Calculated properties

Q: What does SevenNet-l3i5 (machine-learned potential) give for Nb8Tl (No. 69) (on the lattice of Nb8Al) (remark: without LO-TO splitting)?
A: The maximum zone-center phonon frequency (no LO-TO splitting) is 196 cm^-1.

Task: estimate the DFT (r2SCAN) result for ZrTaMn2 (Cmmm).
Answer: crystallographic density Dx 10.53 g/cm^3, mean NN distance 2.668 Å and average bond length from Zr to its 8 closest atoms 2.747 Å

Q: What does rVV10 give for Sc2OS2 (No. 36)?
A: The bulk modulus K is 102 GPa.

Q: What does PET-OMAD-S (machine-learned potential) give for Ta2NbWRu2 (No. 65) (-3% uniaxial strain along [001])?
A: The strain energy per atom is 10.73 meV atom⁻¹ and the σ_uniaxial (tensile > 0) is -7.393 GPa.

Q: What does hybrid DFT (HSE06) give for GaBP2 (No. 156) (+1.5% biaxial strain in the (0001) plane)?
A: The mean atomic volume is 16.2 A^3/atom.

Task: estimate the vdW-DF2 result for TiTaWMo (No. 47).
Answer: formation energy from the elements -0.07 eV atom⁻¹

Task: estimate the ωB97X result for BaCaPI (No. 160).
Answer: mean atomic volume 35.7 A^3/atom

Q: What does DFT (r2SCAN) give for Al2SiTe (No. 122)?
A: The hole conductivity effective mass (directional harmonic mean) is 0.271 mₑ.

Q: What does DFT (PBEsol) give for Pt4Al3GaGe4 (P-43m)?
A: The bulk modulus K is 138 GPa.

Task: estimate the DSH result for Mg2BiSbO6 (No. 148).
Answer: calculated Eg 4.86 eV

Q: What does LDA (VWN) give for Mo3Al (No. 63)?
A: The electronic DOS in a window of about ±0.2 eV centered on the Fermi energy is 0.929 states/eV per atom.

Q: What does HSE12s give for Au2AgAl (No. 123) (on the lattice of Au2AgZn)?
A: The electronic DOS in a window of about ±0.2 eV centered on the Fermi energy is 0.217 states/eV per atom and the mean Fermi speed is 12.37 10⁵ m/s.